Simulation summary

Calculations on a vacancy on the gallium sublattice (VGa) in wurtzite GaN in P6$_{3}$mc (charge 0, spin 3/2, about C3v symmetry, nucleus: N with 4 Ga at 1.94 to 1.96 Å, 3.03 Å from the atom with the most spin, mean of 9 alike) with PBEsol on HSE06 geometries yield an isotropic ¹⁴N hyperfine coupling a of 0.88 MHz, an axial ¹⁴N hyperfine coupling b (A∥ = a + 2b) of 0.77 MHz, a quadrupole coupling eQVzz/h of ¹⁴N of 0.15 MHz and a net spin on the atom (in its Voronoi cell) of 0.044 electrons.

Calculations on tin replacing silicon (SnSi) in beta-Si$_{3}$N$_{4}$ (charge -1, spin 1/2, about Cs symmetry, nucleus: N with 2 Si at 1.67 to 1.69 Å and 1 Sn at 2.05 Å, 2.05 Å from the atom with the most spin, mean of 2 alike) with r2SCAN on HSE06 geometries (remark: this charge is never the stable one; in a test radical the isotropic part was over 25% off the all-electron value) yield an isotropic ¹⁴N hyperfine coupling a of 52.0 MHz and an axial ¹⁴N hyperfine coupling b (A∥ = a + 2b) of 5.76 MHz.

Calculations on interstitial N in C in Fd-3m (charge 0, spin 1/2, about C2v symmetry, nucleus: N with 3 C at 1.27 to 1.38 Å, part of the defect, 1.27 Å from the atom with the most spin) with PBEsol on HSE06 geometries yield an isotropic ¹⁴N hyperfine coupling a of -7.85 MHz, an axial ¹⁴N hyperfine coupling b (A∥ = a + 2b) of 0.76 MHz, a quadrupole coupling eQVzz/h of ¹⁴N of -6.80 MHz and a net spin on the atom (in its Voronoi cell) of 0.013 electrons.

With r2SCAN on HSE06 geometries, we obtain for hydrogen at an interstitial site paired with a vacancy on the aluminum sublattice ($\mathrm{H_{i}}$–$\mathrm{V_{Al}}$) in wurtzite AlN (charge -1, spin 1/2, about Cs symmetry, nucleus: N with 3 Al at 1.80 to 1.82 Å, 3.36 Å from the atom with the most spin, mean of 2 alike) (remark: in a test radical the isotropic part was over 25% off the all-electron value) an isotropic ¹⁴N hyperfine coupling a of 7.43 MHz and an axial ¹⁴N hyperfine coupling b (A∥ = a + 2b) of 3.69 MHz.

With DFT-HSE06, we obtain for B on Si's site next to a vacancy of N in Si2N2O in Cmc21 (charge -1, spin 1/2, about C1 symmetry, nucleus: N with 3 Si at 1.71 to 1.83 Å, 3.2 Å from the atom with the most spin) (remark: this charge is never the stable one) an isotropic ¹⁴N hyperfine coupling a of 28.4 MHz, an axial ¹⁴N hyperfine coupling b (A∥ = a + 2b) of 1.63 MHz, a quadrupole coupling eQVzz/h of ¹⁴N of -2.35 MHz, a field-gradient asymmetry η of 0.39, a net spin on the atom (in its Voronoi cell) of 0.045 electrons and a net s spin on the atom (in its PAW sphere) of 0.009 electrons.

Calculations on a vacancy on the nitrogen sublattice paired with a vacancy on the boron sublattice (VN–VB) in zinc blende BN (charge -1, spin 1/2, about Cs symmetry, nucleus: N with 3 B at 1.51 to 1.52 Å, with the most spin) with DD-PBE0 on HSE06 geometries yield an isotropic ¹⁴N hyperfine coupling a of 55.1 MHz, an axial ¹⁴N hyperfine coupling b (A∥ = a + 2b) of 33.1 MHz, a quadrupole coupling eQVzz/h of ¹⁴N of 2.31 MHz and a net spin on the atom (in its Voronoi cell) of 0.618 electrons.

Calculations on N on O's site in alpha-quartz GeO2 in P3121 (charge +1, spin 1, about C1 symmetry, nucleus: N with 2 Ge at 1.93 to 1.95 Å, part of the defect and with the most spin) with PBEsol on HSE06 geometries (remark: a lower, rearranged state exists) yield an isotropic ¹⁴N hyperfine coupling a of 23.5 MHz, an axial ¹⁴N hyperfine coupling b (A∥ = a + 2b) of -20.0 MHz, a quadrupole coupling eQVzz/h of ¹⁴N of -2.73 MHz and a net spin on the atom (in its Voronoi cell) of 1.685 electrons.